With r2SCAN-D4/SMD//B3LYP-D4 with no outer waters, we obtain for the aqueous conversion of [Ga(C2H6O2)(H2O)4]³⁺ (octahedral, singlet, ligand bound by 2 alcohol OH, protonated at coordinated alcohol O ×2) to [Ga(C2H6O2)(H2O)5]³⁺ (octahedral, singlet, ligand bound by 1 alcohol OH, protonated at alcohol O and coordinated alcohol O) (balanced by liquid water; ligand, in any protonation state: ethylene glycol) (remark: not checked against measurements) a standard Gibbs energy difference (products − reactants) at 25 °C of -11.3 kJ/mol. With LC-ωPBE-D3(BJ)/SMD//B3LYP-D4 with no outer waters, we obtain for the aqueous conversion of [In(CH4N2O)(H2O)5]³⁺ (octahedral, singlet, ligand bound by 1 carbonyl O) to [In(CH4N2O)(H2O)6]³⁺ (pentagonal bipyramidal, singlet, ligand bound by 1 carbonyl O) (balanced by liquid water; ligand, in any protonation state: urea) (remark: not checked against measurements) a standard Gibbs energy difference (products − reactants) at 25 °C of 24.3 kJ/mol. Calculations on the aqueous conversion of [Sr(C6H5O7)(H2O)5]⁻ (dodecahedral, singlet, ligand bound by 1 alcohol OH and 2 carboxyl O, protonated at coordinated alcohol O) to [Sr(C6H5O7)(H2O)5]⁻ (dodecahedral, singlet, ligand bound by 3 carboxyl O, protonated at alcohol O) (ligand, in any protonation state: citrate) with ωB97M-V/SMD//B3LYP-D4 with no outer waters (remark: not checked against measurements) yield a standard Gibbs energy difference (products − reactants) at 25 °C of 10.2 kJ/mol. With LC-ωPBE-D3(BJ)/SMD//B3LYP-D4 with no outer waters, we obtain for the aqueous conversion of [Cu(NH2OH)(H2O)3]⁺ (roughly seesaw, singlet, ligand bound by 1 amine N, protonated at O on N) to [Cu(NH2OH)(H2O)]⁺ (linear, singlet, ligand bound by 1 amine N, protonated at O on N) (balanced by liquid water; ligand, in any protonation state: hydroxylamine) (remark: not checked against measurements) a standard Gibbs energy difference (products − reactants) at 25 °C of -8.6 kJ/mol. With r2SCAN-D4/SMD//B3LYP-D4 with no outer waters, we obtain for the aqueous conversion of [MoO2(OH)2(H2O)] (distorted trigonal bipyramidal, singlet) to [MoO2(OH)2(H2O)2] (octahedral, singlet) (water in the balanced reaction taken as liquid) (remark: not checked against measurements) a standard Gibbs energy difference (products − reactants) at 25 °C of 7.0 kJ/mol. Calculations on the aqueous conversion of [Ce(HO2)3(H2O)3] (roughly tricapped trigonal prismatic, doublet, ligand bound by 3 O and 3 OH, protonated at coordinated O ×3) to [Ce(HO2)3(H2O)2] (dodecahedral, doublet, ligand bound by 3 O and 3 OH, protonated at coordinated O ×3) (balanced by liquid water; ligand, in any protonation state: peroxide) with r2SCAN-D4/SMD//B3LYP-D4 with no outer waters (remark: not checked against measurements; Ce's f orbital was held fixed, which can move it by several kJ/mol) yield a standard Gibbs energy difference (products − reactants) at 25 °C of 0.1 kJ/mol. With ωB97M-V/SMD//B3LYP-D4 with no outer waters, we obtain for the aqueous conversion of [Sc(NH3)(H2O)7]³⁺ (square antiprismatic, singlet) to [Sc(NH3)(H2O)6]³⁺ (capped trigonal prismatic, singlet) (water in the balanced reaction taken as liquid) (remark: not checked against measurements) a standard Gibbs energy difference (products − reactants) at 25 °C of -6.4 kJ/mol. Calculations on the aqueous conversion of [Sr(C2H4NO2)(H2O)7]⁺ (dodecahedral, singlet, ligand bound by 1 carboxyl O) to [Sr(C2H4NO2)(H2O)6]⁺ (square antiprismatic, singlet, ligand bound by 1 amine N and 1 carboxyl O) (balanced by liquid water; ligand, in any protonation state: glycinate) with ωB97M-V/SMD//B3LYP-D4 with no outer waters (remark: not checked against measurements) yield a standard Gibbs energy difference (products − reactants) at 25 °C of 3.2 kJ/mol. Calculations on the aqueous conversion of [Si(H2SiO4)(H3SiO4)(OH)2]⁻ (tetrahedral, singlet, ligand bound by 2 O, protonated at O ×5) to [SiO(H3SiO4)2(OH)]⁻ (tetrahedral, singlet, ligand bound by 2 O, protonated at O ×6) (balanced by liquid water; ligand, in any protonation state: silicate) with LC-ωPBE-D3(BJ)/SMD//B3LYP-D4 with no outer waters (remark: not checked against measurements) yield a standard Gibbs energy difference (products − reactants) at 25 °C of 13.7 kJ/mol. Calculations on the aqueous conversion of [Cu(C4H5NO4)(H2O)]⁻ (T-shaped, singlet, ligand bound by 1 amine N and 1 carboxyl O) to [Cu(C4H5NO4)(H2O)2]⁻ (seesaw, singlet, ligand bound by 1 amine N and 1 carboxyl O) (balanced by liquid water; ligand, in any protonation state: L-aspartate) with r2SCAN-D4/SMD//B3LYP-D4 with no outer waters (remark: not checked against measurements) yield a standard Gibbs energy difference (products − reactants) at 25 °C of 0.6 kJ/mol. Calculations on the aqueous conversion of [Ga(C4H4O4)(H2O)5]⁺ (octahedral, singlet, ligand bound by 1 carboxyl O) to [Ga(C4H5O4)(OH)(H2O)4]⁺ (octahedral, singlet, ligand bound by 1 carboxyl O, protonated at carboxyl O) (balanced by liquid water; ligand, in any protonation state: succinate) with r2SCAN-D4/SMD//B3LYP-D4 with no outer waters (remark: not checked against measurements) yield a standard Gibbs energy difference (products − reactants) at 25 °C of -5.7 kJ/mol. Calculations on the aqueous conversion of [Ru(C5H8NO4)(OH)(H2O)3]⁺ (octahedral, doublet, ligand bound by 1 amine N and 1 carboxyl O, protonated at carboxyl O) to [Ru(C5H7NO4)(H2O)3]⁺ (octahedral, doublet, ligand bound by 1 amine N and 2 carboxyl O) (balanced by liquid water; ligand, in any protonation state: L-glutamate) with ωB97M-V/SMD//B3LYP-D4 with 12 explicit outer waters and a learned potential's vibrations (remark: not checked against measurements; unsure by about 10 kJ/mol) yield a standard Gibbs energy difference (products − reactants) at 25 °C of 7.0 kJ/mol. Calculations on the aqueous conversion of [Ni(NH3)4(H2O)2]²⁺ (octahedral, triplet) to [Ni(NH3)4]²⁺ (square planar, singlet) (balanced by liquid water) with ωB97M-V/SMD//B3LYP-D4 with no outer waters (remark: not checked against measurements) yield a standard Gibbs energy difference (products − reactants) at 25 °C of 52.1 kJ/mol. With ωB97M-V/SMD//B3LYP-D4 with no outer waters, we obtain for the aqueous conversion of [Fe(C7H3NO4)(H2O)3]⁺ (distorted octahedral, sextet, ligand bound by 2 carboxyl O and 1 ring N) to [Fe(C7H3NO4)(H2O)4]⁺ (pentagonal bipyramidal, sextet, ligand bound by 2 carboxyl O and 1 ring N) (balanced by liquid water; ligand, in any protonation state: dipicolinate) (remark: not checked against measurements) a standard Gibbs energy difference (products − reactants) at 25 °C of 9.9 kJ/mol. Calculations on the aqueous conversion of [Mg(C2O4)(H2O)4] (octahedral, singlet, ligand bound by 2 carboxyl O) to [Mg(C2O4)(H2O)5] (octahedral, singlet, ligand bound by 1 carboxyl O) (balanced by liquid water; ligand, in any protonation state: oxalate) with LC-ωPBE-D3(BJ)/SMD//B3LYP-D4 with no outer waters (remark: not checked against measurements) yield a standard Gibbs energy difference (products − reactants) at 25 °C of 36.4 kJ/mol. Calculations on the aqueous conversion of [Sc(H2O)7]³⁺ (capped octahedral, singlet) to [Sc(H2O)6]³⁺ (octahedral, singlet) (water in the balanced reaction taken as liquid) with ωB97M-V/SMD//B3LYP-D4 with no outer waters (remark: not checked against measurements) yield a standard Gibbs energy difference (products − reactants) at 25 °C of -2.6 kJ/mol. Calculations on the aqueous conversion of [Ce(OH)(H2O)7]²⁺ (dodecahedral, doublet) to [Ce(OH)(H2O)6]²⁺ (pentagonal bipyramidal, doublet) (water in the balanced reaction taken as liquid) with LC-ωPBE-D3(BJ)/SMD//B3LYP-D4 with no outer waters (remark: not checked against measurements) yield a standard Gibbs energy difference (products − reactants) at 25 °C of -4.9 kJ/mol. With r2SCAN-D4/SMD//B3LYP-D4 with no outer waters, we obtain for the aqueous conversion of [In(NH3)(OH)(H2O)4]²⁺ (octahedral, singlet) to [In(NH3)(OH)(H2O)3]²⁺ (trigonal bipyramidal, singlet) (balanced by liquid water) (remark: not checked against measurements) a standard Gibbs energy difference (products − reactants) at 25 °C of 26.7 kJ/mol. With ωB97M-V/SMD//B3LYP-D4 with no outer waters, we obtain for the aqueous conversion of [Co(C2H5O7P2)(H2O)4]⁻ (octahedral, quartet, ligand bound by 2 phosphoryl O, protonated at alcohol O and phosphoryl O) to [Co(C2H5O7P2)(H2O)3]⁻ (octahedral, quartet, ligand bound by 3 phosphoryl O, protonated at alcohol O and phosphoryl O) (balanced by liquid water; ligand, in any protonation state: 1-hydroxyethane-1,1-diphosphonate) (remark: not checked against measurements) a standard Gibbs energy difference (products − reactants) at 25 °C of 5.7 kJ/mol. With PBE0-D3(BJ)/SMD//B3LYP-D4 with no outer waters, we obtain for the aqueous conversion of [Al(C4H4O6)(H2O)4]⁺ (octahedral, singlet, ligand bound by 1 alcohol O and 1 carboxyl O, protonated at alcohol O and carboxyl O) to [Al(C4H4O6)(H2O)3]⁺ (octahedral, singlet, ligand bound by 1 alcohol OH and 2 carboxyl O, protonated at alcohol O and coordinated alcohol O) (balanced by liquid water; ligand, in any protonation state: L-tartrate) (remark: not checked against measurements) a standard Gibbs energy difference (products − reactants) at 25 °C of 8.0 kJ/mol. With r2SCAN-D4/SMD//B3LYP-D4 with no outer waters, we obtain for the aqueous conversion of [Co(C2H4O7P2)(H2O)3]⁻ (octahedral, quintet, ligand bound by 1 alcohol O and 2 phosphoryl O, protonated at phosphoryl O) to [Co(C2H4O7P2)(H2O)4]⁻ (octahedral, singlet, ligand bound by 1 alcohol O and 1 phosphoryl O, protonated at phosphoryl O) (balanced by liquid water; ligand, in any protonation state: 1-hydroxyethane-1,1-diphosphonate) (remark: not checked against measurements; a ligand is largely a radical, so the oxidation state is only formal) a standard Gibbs energy difference (products − reactants) at 25 °C of -7.9 kJ/mol. With LC-ωPBE-D3(BJ)/SMD//B3LYP-D4 with no outer waters, we obtain for the aqueous conversion of [PbF(OH)(H2O)2] (seesaw, singlet) to [PbF(OH)(H2O)] (trigonal pyramidal, singlet) (water in the balanced reaction taken as liquid) (remark: not checked against measurements) a standard Gibbs energy difference (products − reactants) at 25 °C of -8.4 kJ/mol. With r2SCAN-D4/SMD//B3LYP-D4 with no outer waters, we obtain for the aqueous conversion of [Ga(C2H3N3)(OH)(H2O)4]²⁺ (octahedral, singlet, ligand bound by 1 ring N, protonated at ring N) to [Ga(C2H3N3)(OH)(H2O)3]²⁺ (trigonal bipyramidal, singlet, ligand bound by 1 ring N, protonated at ring N) (balanced by liquid water; ligand, in any protonation state: 1,2,3-triazole) (remark: not checked against measurements) a standard Gibbs energy difference (products − reactants) at 25 °C of 20.3 kJ/mol. Calculations on the aqueous conversion of [Ru(C3H6NO2)(H2O)4]²⁺ (octahedral, doublet, ligand bound by 1 amine N and 1 carboxyl O) to [Ru(C3H7NO2)(OH)(H2O)3]²⁺ (octahedral, doublet, ligand bound by 1 amine N and 1 carboxyl O, protonated at carboxyl O) (balanced by liquid water; ligand, in any protonation state: β-alaninate) with ωB97M-V/SMD//B3LYP-D4 with 12 explicit outer waters and a learned potential's vibrations (remark: not checked against measurements; unsure by about 10 kJ/mol) yield a standard Gibbs energy difference (products − reactants) at 25 °C of 31.0 kJ/mol.